{"compound": "As₂BiGa₄Sb", "space_group": "Pmm2", "method": "DFT-PBEsol", "minimum optical phonon frequency ω_min at the Γ point (imaginary modes negative) [1/cm]": 39.92}
{"compound": "NiSn₂Zn", "space_group": "P3̄m1", "system": "ε_biax = -1% in the (0001) plane", "method": "DFT (LDA)", "minimum optical phonon frequency ω_min at the Γ point (imaginary modes negative) [1/cm]": 142.3}
{"compound": "fluorite-type Al2Cu", "space_group": "Fm-3m", "method": "DFT-PBEsol", "minimum optical phonon frequency ω_min at the Γ point (imaginary modes negative) [1/cm]": 267.4}
{"compound": "AgCoO₂ (silver cobalt oxide)", "space_group": "R3̄m", "system": "-0.75% uniaxial deformation along [0001]", "method": "DFT-r2SCAN", "minimum optical phonon frequency ω_min at the Γ point (imaginary modes negative) [1/cm]": 87.86}
{"compound": "Cd₃SeTe₂", "space_group": "P3m1", "method": "DFT-PBEsol", "minimum optical phonon frequency ω_min at the Γ point (imaginary modes negative) [1/cm]": 27.57}
{"compound": "Cr₂KO₆Y", "space_group": "P4/mmm", "method": "PET-OMat-S (machine-learned potential)", "minimum optical phonon frequency ω_min at the Γ point (imaginary modes negative) [1/cm]": -96.36}
{"compound": "ScGa2AlN4", "space_group": "P4mm", "method": "MACE-MPA-0 (machine-learned potential)", "minimum optical phonon frequency ω_min at the Γ point (imaginary modes negative) [1/cm]": -120.6}
{"compound": "Sn₃Y", "space_group": "Fm3̄m", "system": "at the lattice parameters of YCd₃", "method": "DFT-PBEsol", "minimum optical phonon frequency ω_min at the Γ point (imaginary modes negative) [1/cm]": 116.8}
{"compound": "Sc4AlGaN6", "space_group": "C2/m", "system": "+2.4% biaxial strain in the (001) plane", "method": "DFT-r2SCAN", "minimum optical phonon frequency ω_min at the Γ point (imaginary modes negative) [1/cm]": -73.61, "mean clamped-ion dielectric constant": 8.339, "polarization-averaged long-wavelength refractive index": 2.888}
{"compound": "LiSbTe₂", "space_group": "R3̄m", "method": "DFT (LDA)", "minimum optical phonon frequency ω_min at the Γ point (imaginary modes negative) [1/cm]": 70.21}
{"compound": "C (carbon)", "system": "free-standing 2D crystal", "method": "WC", "minimum optical phonon frequency ω_min at the Γ point (imaginary modes negative) [1/cm]": 877.4}
{"compound": "AlN₄Sc₂Y", "space_group": "Cm", "method": "PET-MAD-S 1.6 (machine-learned potential)", "minimum optical phonon frequency ω_min at the Γ point (imaginary modes negative) [1/cm]": 129.9}
{"compound": "BaS₂Sn", "space_group": "P2₁/c", "system": "uniaxially strained by +2% along [010], zero transverse strain", "method": "DFT-PBEsol", "minimum optical phonon frequency ω_min at the Γ point (imaginary modes negative) [1/cm]": 20.63, "mean clamped-ion dielectric constant": 7.612, "polarization-averaged long-wavelength refractive index": 2.759}
{"compound": "ordered Cd₀.₅Hg₀.₅Te", "space_group": "P3m1", "system": "under 4 GPa pressure", "method": "DFT (LDA)", "minimum optical phonon frequency ω_min at the Γ point (imaginary modes negative) [1/cm]": 13.09}
{"compound": "L12 NiPt₃", "space_group": "Pm3̄m", "method": "CHGNet 0.3.0 (machine-learned potential)", "remark": "not the ground state", "minimum optical phonon frequency ω_min at the Γ point (imaginary modes negative) [1/cm]": 74.73}
{"compound": "LiInO₂ (lithium indium oxide)", "space_group": "P4/nmm", "system": "ε_biax = +0.75% in the (001) plane", "method": "PBE+D3(BJ)", "minimum optical phonon frequency ω_min at the Γ point (imaginary modes negative) [1/cm]": 52.80}
{"compound": "SrRu2As2", "space_group": "I4/mmm", "system": "-2% uniaxial strain along [100]", "method": "SevenNet-0 (machine-learned potential)", "minimum optical phonon frequency ω_min at the Γ point (imaginary modes negative) [1/cm]": 50.60}
{"compound": "MoSeTe", "space_group": "P-6m2", "method": "PET-MAD-S 1.6+D3(BJ) (machine-learned potential)", "minimum optical phonon frequency ω_min at the Γ point (imaginary modes negative) [1/cm]": 21.31}
{"compound": "CaLiMg₂", "space_group": "P4/mmm", "system": "ε_biax = +3.6% in the (001) plane", "method": "DFT-PBEsol", "minimum optical phonon frequency ω_min at the Γ point (imaginary modes negative) [1/cm]": 155.0}
{"compound": "CdGa2O4", "space_group": "R3m", "method": "MACE-MPA-0 (machine-learned potential)", "minimum optical phonon frequency ω_min at the Γ point (imaginary modes negative) [1/cm]": 76.05}
{"compound": "willemite-II silicon nitride", "space_group": "I4̄3d", "system": "under 16 GPa pressure", "method": "PW91", "minimum optical phonon frequency ω_min at the Γ point (imaginary modes negative) [1/cm]": 271.3}
{"compound": "TaCrN2", "space_group": "P3m1", "method": "PET-OMat-S (machine-learned potential)", "minimum optical phonon frequency ω_min at the Γ point (imaginary modes negative) [1/cm]": 112.0}
{"compound": "Al₈MoTi₃", "space_group": "Imm2", "method": "MACE-MPA-0 (machine-learned potential)", "minimum optical phonon frequency ω_min at the Γ point (imaginary modes negative) [1/cm]": 101.7}
{"compound": "Ge₂Th₃", "space_group": "P4/mbm", "system": "ε_biax = -2.25% in the (001) plane", "method": "PET-OMat-S (machine-learned potential)", "minimum optical phonon frequency ω_min at the Γ point (imaginary modes negative) [1/cm]": 56.85}